Computed values

Calculations on Al1 Zr1 (space group P4/mmm) with PBE yield a density of states within about 0.2 eV of the Fermi energy of 0.756 states/eV per atom and an average vF of 4.848 10⁵ m/s.
With r2SCAN, we obtain for Au3 In1 (space group Cmmm) (remark: doubtful) a density of states within about 0.2 eV of the Fermi energy of 0.231 states/eV per atom and an average vF of 13.06 10⁵ m/s.
Calculations on a 2D form of Mo2 Se1 Te3 (biaxially strained in plane by +3%) with PBE+D3(BJ) yield a density of states within about 0.2 eV of the Fermi energy of 0.315 states/eV per atom, a total energy per atom referenced to zero strain of 19.61 meV per atom and an average in-plane stress (tensile positive) of 5.945 N/m.
With vdW-DF-cx, we obtain for Mo1 Nb1 Se6 Sn1 (space group P3m1) a density of states within about 0.2 eV of the Fermi energy of 0.444 states/eV per atom.
Calculations on Al1 Co1 Cu1 (space group F4̄3m) (+0.5% biaxial strain parallel to (111)) with PBEsol yield a density of states within about 0.2 eV of the Fermi energy of 1.033 states/eV per atom, an average vF of 2.567 10⁵ m/s, a spin polarisation in the vicinity of the Fermi level of -39.83 % and a maximum local spin moment of 0.637 Bohr magnetons.
Calculations on antiperovskite ZnCo₃C with PBE yield a density of states within about 0.2 eV of the Fermi energy of 0.735 states/eV per atom, a spin polarisation in the vicinity of the Fermi level of -58.37 %, a maximum local spin moment of 0.397 Bohr magnetons, an unscreened plasma energy averaged over polarisation directions of 2.932 eV and a ⟨ρλ⟩ (orientational average) of 14.10 10⁻¹⁶ Ω m².
With LAK, we obtain for LaHfCoAu (space group Amm2) a density of states within about 0.2 eV of the Fermi energy of 0.735 states/eV per atom and an average vF of 3.633 10⁵ m/s.
With SCAN, we obtain for Fe2 Ni3 Pt3 (space group Pmm2) (+1.6% biaxial strain parallel to (001)) a density of states within about 0.2 eV of the Fermi energy of 0.511 states/eV per atom, a spin polarisation in the vicinity of the Fermi level of -44.85 % and a maximum local spin moment of 3.390 Bohr magnetons.